Within HSE06, Hf on W's site beside a vacancy of Se in free-standing monolayer 2H-WSe2 (remark: such values missed their lab check) is found to have a transition level ε(2−/1−) measured from the VBM of 1.57 eV, a transition level ε(2−/1−) measured down from the CBM of 0.50 eV and a charge-state transition energy E(-1/-2) on the absolute vacuum scale of -3.90 eV.
A Ga atom (bonded to 4 O at 1.77 to 1.90 Å) in amorphous multicomponent oxide with In, Ga and Zn cations in a mole ratio of 1:3:6 (defect-free, quenched sample 4) was studied in r2SCAN with semicore states (remark: such values missed their lab check; a learned potential made the glass), where its ⁷¹Ga quadrupole coupling constant (C_Q) equals -16.8 MHz.